Simulation summary

Q: What does r2SCAN+D3(BJ) give for gallium substituting for boron (GaB) (site 2 of 2) in AlB2P3 [P6_3mc] (1 in 16)?
A: The ΔE_sub is 0.30 eV.

Q: What does SevenNet-0+D3(BJ) (machine-learned potential) give for an ultrathin sheet of Cl2GeY2 [R-3m] (1 layer)?
A: The formation enthalpy is -1.75 eV/atom.